DFT results

crystal  symmetry  system  functional  remark  b(⁹¹Zr) (axial hf coupling, A∥ = a + 2b) [MHz]
HfZrO4  Pc  Al on Zr's site next to Ti on Hf's site, polar orthorhombic phase, Hf and Zr in alternate (001) planes, charge 0, spin 1/2, about C1 symmetry, nucleus: Zr with 7 O at 2.03 to 2.30 Å, 3.69 Å from the atom with the most spin  PBEsol on HSE06 geometries  a lower, rearranged state exists; the isotropic part lacks core polarization  0.15
monoclinic ZrO2  -  defect pair of a substitutional F impurity at the O site and a substitutional Mg impurity at the Zr site, charge 0, spin 1/2, on the O site with 3 Zr at a mean 2.09 Å, about C1 symmetry, nucleus: Zr with 7 O at 2.05 to 2.25 Å, 2.25 Å from the atom with the most spin  DD-PBE0 on HSE06 geometries  this charge is never the stable one; the isotropic part lacks core polarization  0.41
zircon (ZrSiO4)  -  defect pair of a substitutional Al impurity at the Si site and an O vacancy defect, charge +2, spin 1/2, about C1 symmetry, nucleus: Zr with 8 O at 2.13 to 2.32 Å, 4.73 Å from the atom with the most spin  PBEsol on HSE06 geometries  the isotropic part lacks core polarization  -0.64